First-principles data

Formula, Symmetry, Theory, Remark, Energy of mixing from AlP and AlSb in the P42/mnm structure [meV/atom]
Al4Sb3P, Imma, LDA, doubtful: it includes the strain energy of another functional's geometry, 36.48